Computed values

At the LDA level, the (11-20) rhombohedral LaPdGaAl surface (R3m) (8.5 Å thick film) shows a calculated energy gap of 0.00 eV.
At the HISS level, a (100) film of HfZrTa<sub>2</sub>Si<sub>2</sub> (approximately 8 Å thick) shows a calculated energy gap of 0.00 eV.
According to rev-vdW-DF2, the (1 0 1) tetragonal Ti<sub>2</sub>VGe<sub>2</sub> surface (P4/mbm) (9.3 Å thick film) has a calculated energy gap of 0.00 eV.
According to rev-vdW-DF2, monoclinic GeAs<sub>2</sub>Te<sub>4</sub> (Cm) (remark: doubtful: so small a gap may close between the k-points) has a calculated energy gap of 0.07 eV.
At the HSE06 level, the (11-20) trigonal BaVAsO<sub>6</sub> surface (P312) (7.5 Å thick film) shows a calculated energy gap of 3.27 eV.
According to HSE03, the (0 0 1) orthorhombic Nb<sub>6</sub>Mo<sub>5</sub>Ge surface (Immm) (20.3 Å thick film) has a calculated energy gap of 0.00 eV.
At the HSE06 level, monoclinic BaSr<sub>5</sub>O<sub>6</sub> (C2/m) shows a calculated energy gap of 4.44 eV.
According to PBEsol, the (1 1 0) tetragonal PtCu<sub>4</sub> surface (I4/mmm) (3.9 Å thick film) has a calculated energy gap of 0.00 eV.